* ordered Mg$_{0.25}$Zn$_{0.75}$Se (P$\bar{4}$3m), gadolinium dopant on a zinc site, ordered alloy, chemical potentials referenced to the elemental phases: HSE06 (remark: the guest's 4f shell is frozen; not checked against measurements) formation energy (E$_F$ = E$_g$/2) -1.86 eV, most stable charge state with the Fermi level at midgap 1 e, defect formation energy at the valence band maximum (q = +1) -3.18 eV
* ferroelectric LiTaO3 (R3c), Pt on Ta's site, with the pure elements as reservoirs: r2SCAN with HSE06 band edges (remark: not checked against measurements) formation energy (E$_F$ = E$_g$/2) 9.50 eV, most stable charge state with the Fermi level at midgap -1 e
* 1T-hafnium(IV) sulfide, barium dopant on a hafnium site, each chemical potential set to the energy per atom of the pure element: r2SCAN+rVV10 with HSE06 band edges (remark: not checked against measurements) formation energy (E$_F$ = E$_g$/2) 3.04 eV, most stable charge state with the Fermi level at midgap 0.00 e
* ordered Ga$_{0.5}$Al$_{0.5}$Sb (P$\bar{4}$m2), lead dopant on an aluminum site, ordered alloy, chemical potentials referenced to the elemental phases: HSE06 (remark: not checked against measurements) formation energy (E$_F$ = E$_g$/2) 1.34 eV, most stable charge state with the Fermi level at midgap 1 e, defect formation energy at the valence band maximum (q = +1) 0.79 eV, defect formation energy at the valence band maximum (q = 0) 1.78 eV
* α-bismuth triselenide, phosphorus dopant on a bismuth site, each chemical potential set to the energy per atom of the pure element: r2SCAN+rVV10 with HSE06 band edges (remark: not checked against measurements) formation energy (E$_F$ = E$_g$/2) 1.30 eV, most stable charge state with the Fermi level at midgap 0.00 e
* B1 lead monoselenide, oxygen dopant on a selenium site, each chemical potential set to the energy per atom of the pure element: r2SCAN+rVV10 with HSE06 band edges (remark: not checked against measurements) formation energy (E$_F$ = E$_g$/2) -0.23 eV, most stable charge state with the Fermi level at midgap 0.00 e
* orthorhombic antimony(III) sulfide, potassium dopant on an antimony site, 4c Wyckoff site, 6 S neighbors at an average of 2.84 Å, chemical potentials referenced to the elemental phases (Δμ$_i$ = 0): rev-vdW-DF2 with HSE06 band edges (remark: not checked against measurements) formation energy (E$_F$ = E$_g$/2) -1.51 eV, most stable charge state with the Fermi level at midgap -2 e
* Al4Sb3As (P-43m), C on As's site, an ordered alloy, with the pure elements as reservoirs: r2SCAN+rVV10 with HSE06 band edges (remark: not checked against measurements) formation energy (E$_F$ = E$_g$/2) 2.32 eV, most stable charge state with the Fermi level at midgap -1 e
* trigonal yttrium oxide fluoride, rhenium dopant on an yttrium site, each chemical potential set to the energy per atom of the pure element: r2SCAN with HSE06 band edges (remark: not checked against measurements) formation energy (E$_F$ = E$_g$/2) 8.85 eV, most stable charge state with the Fermi level at midgap 2 e
* B3 aluminium antimonide, erbium dopant on an aluminum site, each chemical potential set to the energy per atom of the pure element: HSE06 (remark: the guest's 4f shell is frozen; not checked against measurements) formation energy (E$_F$ = E$_g$/2) -0.07 eV, most stable charge state with the Fermi level at midgap 0.00 e, defect formation energy at the valence band maximum (q = 0) -0.07 eV
* BiSbTe$_3$ (P2/m), manganese dopant on an antimony site, ordered alloy, chemical potentials referenced to the elemental phases: r2SCAN+rVV10 with HSE06 band edges (remark: an unsure finite-size correction; not checked against measurements) formation energy (E$_F$ = E$_g$/2) -0.82 eV, most stable charge state with the Fermi level at midgap -1 e
* ordered PbZr$_{0.5}$Ti$_{0.5}$O$_3$ (R3m), manganese in an interstitial position, each chemical potential set to the energy per atom of the pure element: r2SCAN with HSE06 band edges (remark: a lower state may be missing; not checked against measurements) formation energy (E$_F$ = E$_g$/2) -0.87 eV, most stable charge state with the Fermi level at midgap 3 e
* ordered Hf$_{0.5}$Zr$_{0.5}$O$_2$ (P2$_1$), palladium dopant on a zirconium site, ordered alloy, chemical potentials referenced to the elemental phases: r2SCAN with HSE06 band edges (remark: not checked against measurements) formation energy (E$_F$ = E$_g$/2) 10.24 eV, most stable charge state with the Fermi level at midgap -2 e
* cubic SrTiO3 (Pm-3m), Ce on Sr's site, with the pure elements as reservoirs: rev-vdW-DF2 with HSE06 band edges (remark: not checked against measurements) formation energy (E$_F$ = E$_g$/2) -2.37 eV, most stable charge state with the Fermi level at midgap 2 e
* ordered Mg$_{0.125}$Zn$_{0.875}$Se (F$\bar{4}$3m), gold dopant on a magnesium site, ordered alloy, chemical potentials referenced to the elemental phases: r2SCAN with HSE06 band edges (remark: not checked against measurements) formation energy (E$_F$ = E$_g$/2) 3.70 eV, most stable charge state with the Fermi level at midgap -1 e
* hafnium dioxide (HfO$_2$) (P4$_2$/nmc), lithium dopant on a hafnium site, each chemical potential set to the energy per atom of the pure element: rev-vdW-DF2 with HSE06 band edges (remark: not converged with the cell's size; not checked against measurements) formation energy (E$_F$ = E$_g$/2) 4.95 eV, most stable charge state with the Fermi level at midgap -3 e